Computed values

crystal	symmetry	method	mean atomic volume [Å³/atom]
Ta3ZrSi8	Cm, monoclinic	DFT-PBEsol	15.1